DFT results

CuKTe in P63/mmc, (10-10) face
functional: r2SCAN
E_surf: 0.39 J m-2

Sc2ZnS4 thiospinel
functional: r2SCAN
high-frequency dielectric constant ε_∞: 6.79
frequency of the lowest Γ-point optical mode: 101 cm^-1
maximum phonon frequency ω_max at Γ (with NAC): 400 cm^-1

zircon-type ZrSiO4
functional: r2SCAN
compression modulus: 226 GPa
measured: bulk modulus = 227.9 GPa (zircon, single crystal, 298 K, adiabatic, nonmetamict)

MoMgF8 in P2/c
functional: HSE06+D3
total magnetic moment per atom: 0.00 μB per atom

WHfO5 in P-1
functional: r2SCAN
calculated density: 8.57 g cm⁻³
energy relative to competing phases: 28 meV atom⁻¹
cohesive energy (E_coh): 7.00 eV per atom

Zn2RuRe2P3 in Pm
functional: r²SCAN+rVV10
E_f: -0.31 eV per atom

CuRhTa in Cmcm, (100) face
functional: r2SCAN
E_surf: 2.17 J m-2

Mo5Os3Na3O24 in R3
functional: r²SCAN+U
average volume per atom: 12.3 Å3/atom